DFT results

isolated slab with 8 metal-atom layers built from bulk ferroelectric Pca21 HfO2 in the (011) orientation, polar axis c, with 1 × (O²⁻ added on the positive face and O²⁻ taken off on the negative face) per 37 Å² cell by one-shot HSE06 on r2SCAN+rVV10 orbitals and geometries (remark: not checked against measurements) => parent-crystal ΔE vs. bulk monoclinic (P21/c) 71.9 meV per cation
isolated slab with 6 metal-atom layers built from bulk ferroelectric Pca21 ZrO2 in the (100) orientation, polar axis c, with 1 × (O added as a peroxide) on each face per 26 Å² cell by one-shot HSE06 on r2SCAN+rVV10 orbitals and geometries (remark: not checked against measurements) => parent-crystal ΔE vs. bulk monoclinic (P21/c) 62.4 meV per cation